In2Al2GaP4As in Imm2
functional: HSE06
remark: doubtful: it includes the strain energy of another functional's geometry
energy relative to the composition-weighted average of In2Al3P4As and In2Ga3P4As in their Imm2 forms: -2.716 meV atom⁻¹